DFT (r2SCAN) run on ZrMnPt2 [P4/mmm], neutral Mn-on-Pt antisite, 32-atom cell, from the pure elements finished: formation enthalpy = 1.39 eV
DFT (LDA) run on Hf5SSe9 [P3m1], neutral O interstitial, 45-atom cell, from the pure elements (remark: doubtful: it includes the strain energy of another functional's geometry) finished: formation enthalpy = -2.62 eV
DFT (LDA) run on rhombohedral Mg2Ga3AlO8 [R3m], neutral O monovacancy (next to 2 Ga and 2 Mg), supercell size: 28 atoms, reference: pure elements (remark: doubtful: it includes the strain energy of another functional's geometry) finished: formation enthalpy = 5.69 eV
DFT (LDA) run on trigonal BaInTeO6 [P312], neutral O monovacancy, supercell size: 27 atoms, reference: pure elements (remark: doubtful: it includes the strain energy of another functional's geometry) finished: formation enthalpy = -0.23 eV
DFT (r2SCAN) run on tetragonal TiTa5Pt2 [P-4m2], neutral Ti monovacancy, supercell size: 32 atoms, reference: pure elements finished: formation enthalpy = 3.18 eV
PET-MAD-S 1.6 (machine-learned potential) run on monoclinic Ni6AlTe2 [Cm], neutral Al monovacancy, supercell size: 36 atoms, reference: pure elements finished: formation enthalpy = 4.11 eV
r2SCAN-L run on Cs2ThBr5I [I4mm], neutral I-on-Br antisite (5-fold site), 36-atom cell, from the pure elements (remark: doubtful: it includes the strain energy of another functional's geometry) finished: formation enthalpy = 0.52 eV
r2SCAN+SOC run on PbOsO3 [I41/amd], neutral Pb vacancy, 40-atom cell, from the pure elements (remark: doubtful: it includes the strain energy of another functional's geometry) finished: formation enthalpy = 0.85 eV
DFT (PBEsol) run on tetragonal MgScPd6 [P4/mmm], neutral antisite Pd on the Mg sublattice, supercell size: 32 atoms, reference: pure elements finished: formation enthalpy = 1.73 eV
rVV10 run on trigonal In3Ga5Se6S2 [P3m1], neutral antisite S on the Se sublattice (site 1 of 6), supercell size: 48 atoms, reference: pure elements finished: formation enthalpy = -0.39 eV
DFT (PBEsol) run on hexagonal Ca2TiIr3 [P63/mmc], neutral antisite Ca on the Ir sublattice, supercell size: 36 atoms, reference: pure elements finished: formation enthalpy = 2.47 eV
OFR2 run on ScAl3N4 [Amm2], neutral O interstitial, 64-atom cell, from the pure elements (remark: doubtful: it includes the strain energy of another functional's geometry) finished: formation enthalpy = 0.01 eV
vdW-DF2 run on Sc3Ir2Co [P-3m1], neutral Ir vacancy (site 1 of 3), 36-atom cell, from the pure elements (remark: doubtful: it includes the strain energy of another functional's geometry) finished: formation enthalpy = 2.59 eV
r2SCAN+rVV10 run on rhombohedral ordered CoGe0.5Si0.5 [R3], neutral Ge monovacancy (site 2 of 2), supercell size: 32 atoms, reference: pure elements (remark: doubtful: the cells may be in different spin or electronic states, so their differences needn't come from the stated change) finished: formation enthalpy = 0.91 eV
hybrid DFT (HSE06) run on Ti5Mo3C2N2 [C2], neutral Mo vacancy (next to 1 C and 2 N), 36-atom cell, from the pure elements (remark: doubtful: it includes the strain energy of another functional's geometry) finished: formation enthalpy = 2.73 eV
PET-OMat-S (machine-learned potential) run on monoclinic Sc6Sb3AsSe2 [C2/m], neutral Sc monovacancy (site 2 of 2), supercell size: 36 atoms, reference: pure elements finished: formation enthalpy = 2.09 eV
MACE-MPA-0+D3(BJ) (machine-learned potential) run on monoclinic Rb2Li2ZrTe4 [C2], neutral Te monovacancy, supercell size: 36 atoms, reference: pure elements finished: formation enthalpy = 3.03 eV
DFT (r2SCAN) run on rhombohedral GaF3 [R-3c], neutral H interstitial, supercell size: 32 atoms, chemical potential limit: F-rich (remark: doubtful) finished: formation enthalpy = 3.11 eV
MACE-MPA-0 (machine-learned potential) run on TiTcPtAl [F-43m], neutral Ti-on-Pt antisite, 32-atom cell, from the pure elements finished: formation enthalpy = 1.72 eV
DFT (LDA) run on AuCuIn2Sn4 [P3m1], neutral In-on-Au antisite, 32-atom cell, from the pure elements (remark: doubtful: it includes the strain energy of another functional's geometry) finished: formation enthalpy = 0.46 eV
SOGGA run on rhombohedral TiV7 [R-3m], neutral vanadium monovacancy (next to 1 Ti and 13 V), supercell size: 32 atoms, chemical potential limit: Ti-rich (remark: doubtful: it includes the strain energy of another functional's geometry) finished: formation enthalpy = 2.52 eV
hybrid DFT (HSE06) run on triclinic Ba2Ru3O10 [P-1], neutral H interstitial, supercell size: 30 atoms, reference: pure elements (remark: doubtful: it includes the strain energy of another functional's geometry) finished: formation enthalpy = -2.18 eV
r2SCAN+D3(BJ) run on monoclinic La2YLuO6 [P21/c], neutral O monovacancy (site 3 of 3), supercell size: 40 atoms, reference: pure elements finished: formation enthalpy = 7.06 eV
OFR2 run on Sr2MnFeO6 [P4/mmm], neutral B interstitial, 40-atom cell, from the pure elements (remark: doubtful: it includes the strain energy of another functional's geometry) finished: formation enthalpy = -1.16 eV